DFT results

Si5GeN8 (space group Pm); DFT-PBE; V/N 11.0 Å3/atom
hexagonal close-packed Pd, (0001) face, thickness t = 11.4 Å; DFT-r2SCAN (remark: doubtful: it includes the strain energy of another functional's geometry); γ_surf 1.39 J/m2 [measured: Pd (fcc, Fm-3m): mean surface energy = 2.1 J/m²]
GaBi (space group P4/nmm, tetragonal), (100) face, thickness t = 9.3 Å; DFT-PBE; γ_surf 0.39 J/m2
LaOBiSe2, sheet; DFT-r2SCAN (remark: doubtful: it includes the strain energy of another functional's geometry); formation energy per atom -1.91 eV atom⁻¹
CdHgSeTe (space group P3m1, trigonal), (11-20) face, thickness t = 9.1 Å; DFT-r2SCAN; VBM depth below vacuum 5.63 eV
Sb2Se3 (space group Pnma, orthorhombic), sheet, 2-layer slab; HSE06@PBE; conduction band minimum below the vacuum level 4.04 eV [measured: Sb2Se3 (Pnma): electron affinity = 4.15 eV]
HfNbCN (space group P3m1, trigonal); SevenNet-l3i5 (machine-learned potential); formation energy per atom -1.11 eV atom⁻¹
Bi2InSbS6 (space group Cm, monoclinic); PET-OMat-S+D3(BJ) (machine-learned potential); formation energy per atom -0.43 eV atom⁻¹
Zn6TeS2Se3 (space group C2, monoclinic); PBE+D3; effective mass of electrons 0.11 m_e
hexagonal NiSe, Ni_Se^× defect, 32 atoms/cell; DFT-PBEsol; average DOS within approximately ±0.4 eV of the Fermi level 0.783 states/eV per atom
Hf3CN2 (space group P-3m1, trigonal), (10-10) face, thickness t = 5.6 Å; PET-OMAD-S (machine-learned potential); γ_surf 3.00 J/m2
NbBiCl (space group P3m1, trigonal), sheet, 3-layer slab; DFT (LDA); computed bandgap energy 0.00 eV
rock-salt AgCl, (001) face, thickness t = 11.2 Å; HSE06@PBE; computed lowest direct bandgap 3.763 eV [measured: bulk AgCl (Fm-3m): smallest direct gap = 5.15 eV (single crystal, direct transition at zone centre)]
TiRuNiAl (space group P4mm, tetragonal), (110) face, thickness t = 4.3 Å; DFT-PBEsol; γ_surf 2.12 J/m2
Cs3KP2O6F2 (space group Pmn2_1, orthorhombic); DFT-PBEsol; V/N 19.3 Å3/atom
Cu2SnS3 (space group Cc), (010) surface, 11.6 Å film; DFT-PBE; conduction band minimum below the vacuum level 4.84 eV